When RhO(CH2CHCH2)* → RhO* + CH2CHCH2* on Rh(100) is calculated with optB88-vdW//rev-vdW-DF2 (remark: this method puts whole depositions too far uphill), the ΔE_rxn (species adsorbed separately) is -0.02 eV.
We ran r2SCAN+rVV10//rev-vdW-DF2 on adsorbed MoBr4 reacting with adsorbed Si to give adsorbed MoBr3 plus adsorbed SiBr on the Si-terminated (110) surface of Mo3Si precovered with 17.7 Si per nm² (slab area 1.35 × 10⁻¹⁴ cm² per cell) (remark: this method puts whole depositions too far uphill; the surface itself rearranges; an adsorbed state may be short-lived; the search may have missed a lower arrangement of the layer) and found that its ΔE_rxn (species adsorbed separately) is -1.66 eV.
We ran rev-vdW-DF2//r2SCAN+rVV10 on the etch step (*Si)(*SiH)Si(OH)2 + H2O(g) + NH3(g) → (*Si)Si(OH)3 + *SiH2 + NH3(g) (H2O breaking the Si-Si chain bond, with NH3 as the proton's relay; once the site has reacted with 1 H2O) on hydrogen-terminated silicon (110) with one Si-H bond per top-layer atom (simulation box with 1.25 nm² in-plane area) (remark: not checked against measurements; other bonds change too) and found that its reaction energy ΔEr (free reactants → free products) is -0.21 eV, its energy change on forming the adsorbed products from the separated reactants is -0.34 eV and its desorption energy of the gas-phase product is 0.13 eV.
We ran RPBE//r2SCAN+rVV10 on the reaction O-H* + Ir(acac)3 → O-Ir(acac)2* + Hacac (first ligand exchange) on hydroxylated α-Al2O3(0001), with 15.3 bridging OH per nm² (1.37 nm² cell) (remark: not checked against measurements; a structure isn't fully relaxed) and found that its ΔE_rxn from the separated reactants to the separated products, at the most favourable site found is 1.78 eV.
When CH2CCH(ads) → CH2(ads) + CHC(ads) on NiAl(100) with Al termination is calculated with RPBE//rev-vdW-DF2 (remark: not checked against measurements), the ΔE_rxn (species adsorbed separately) is 0.33 eV.
When *CHCHCCHCO → *CHCHCCHC + *O over Ir(100) is calculated with rev-vdW-DF2 (remark: not checked against measurements), the ΔE_rxn (species adsorbed separately) is 0.20 eV.
When the reaction C2H6* → C2H5* + H* on Al/Cu-terminated θ-CuAl2(101) is calculated with rev-vdW-DF2 (remark: not checked against measurements), the ΔE_rxn (species adsorbed separately) is 0.19 eV.
We ran r2SCAN+rVV10//rev-vdW-DF2 on the reaction Si3H8* → SiH3SiH2* + SiH3* on Si-terminated PtSi(011) (axes b < a < c) precovered with 5.1 F per nm² (slab area 1.58 × 10⁻¹⁴ cm² per cell) (remark: not checked against measurements; it may split as it lands) and found that its ΔE_rxn (species adsorbed separately) is -0.43 eV.
When the reaction AlHCl2* → AlCl2* + H* on Co(0001) is calculated with optB88-vdW//rev-vdW-DF2 (remark: this method puts whole depositions too far uphill; a bond is so stretched that an adsorbate may be little more than its pieces), the ΔE_rxn (species adsorbed separately) is -0.56 eV.
When the etch step (*O)3SiF + HCl(g) + NH3(g) → (*O)2SiClF + *OH + NH3(g) (HCl breaking the Si-O back bond, with NH3 as the proton's relay) on α-cristobalite SiO2 cut along the (101) plane and hydroxylated to 4.9 Q³ Si–OH groups per nm² (simulation box with 1.63 nm² in-plane area) is calculated with RPBE//r2SCAN+rVV10 (remark: not checked against measurements; the product is barely a minimum), the energy change on forming the adsorbed products from the separated reactants is 1.03 eV.
We ran optB88-vdW//rev-vdW-DF2 on the reaction NH2* + O* → NH* + OH* on Al/Ru-terminated RuAl(110) (remark: not checked against measurements) and found that its ΔE_rxn (species adsorbed separately) is 0.03 eV.
When the reaction HCOOH* → CHOH* + O* on Mo(110) precovered with 1.8 CH2CHCHCH2 per nm² (1.12 nm² cell) is calculated with rev-vdW-DF2 (remark: not checked against measurements; the layer has a lower arrangement that the search missed), the ΔE_rxn (species adsorbed separately) is -1.22 eV.
We ran optB88-vdW//rev-vdW-DF2 on the reaction CH3OH* → CH3O* + H* on Ru(10-15) precovered with 1.8 (EtCp) per nm² (1.69 nm² cell) (remark: not checked against measurements) and found that its ΔE_rxn (species adsorbed separately) is -0.98 eV.
When the reaction Se-Se + CH3OH → Se-OCH3 + H-Se of one molecule with one Se-Se bond in glassy GeSe2 (one bond chosen as typical (2.35 Å), attacked Se coordinated by 1 Se and 1 Ge, leaving Se by 1 Se and 1 Ge, angle to the bond 100°) is calculated with rev-vdW-DF2 on r2SCAN+rVV10 geometries (remark: the same calculation in r2SCAN+rVV10 missed its lab check on reaction energies; a learned potential made the glass), the reaction energy ΔE referenced to the isolated molecule and the bare glass, negative if favorable is 0.98 eV.
When the decomposition of AlH(CH3)2* to Al(CH3)2* + H* over Al/Ir-terminated IrAl(110) in the presence of preadsorbed atomic chlorine (7.8 atoms/nm²) (slab area 1.02 × 10⁻¹⁴ cm² per cell) is calculated with optB88-vdW//rev-vdW-DF2 (remark: this method puts whole depositions too far uphill; an adsorbed state may be short-lived; it may split as it lands), the ΔE_rxn (species adsorbed separately) is -0.48 eV.
We ran r2SCAN on r2SCAN+rVV10 geometries on the reaction Hf-O + H2 → Hf-H + H-O of one molecule with one Hf-O bond in glassy HfAl2O5 (one typical site: 2 Å bond, attacked Hf with 7 O neighbors, leaving O with 1 Al and 2 Hf neighbors, angles to the bond 103° and 121°) (remark: the same calculation in r2SCAN+rVV10 missed its lab check on reaction energies; a learned potential made the glass; the search is unsure in glasses with a metal; the attacked bond doesn't fully break) and found that its reaction energy ΔE referenced to the isolated molecule and the bare glass, negative if favorable is 1.76 eV.